| formula | space group | system | method | result |
|---|---|---|---|---|
| calcium orthoplumbate (Ca2PbO4) | Pbam | (1 1 1) surface plane | r2SCAN+rVV10 | electron affinity at the semilocal level 3.47 eV; semilocal IP 5.42 eV |
| Mn3Co8Si5 | Pm-3m | - | r2SCAN | heat of formation -0.48 eV per atom |
| La2Ir3Pb5 | Ibam | - | r2SCAN | mean atomic volume 24.7 Å^3/atom |
| Li2VSiO5 | P4/nmm | neutral O vacancy, O-rich | r2SCAN+U | E_f 4.83 eV |
| PtLa4Se3 | R-3m | - | r2SCAN+rVV10 | mass per unit volume 7.25 g cm⁻³; formation energy ΔE_cp relative to the most competing phases 30 meV/atom; cohesive energy per atom 5.88 eV per atom; density of states at the Fermi level 0.67 per eV per atom |
| HgDy4 | I4/mmm | - | r2SCAN | rigidity modulus 25 GPa; Young's modulus 65 GPa |
| ErMgPd | P-62m | - | r2SCAN | mean atomic volume 21.0 Å^3/atom |
| UFeB4 | Pbam | - | r2SCAN+rVV10 | maximum on-site magnetic moment 1.33 μ_B; net magnetization 0.56 T; magnitude of the spin polarization at the Fermi level 58 %; ferromagnetic stabilization energy relative to the lowest competing magnetic order 11 meV per magnetic atom |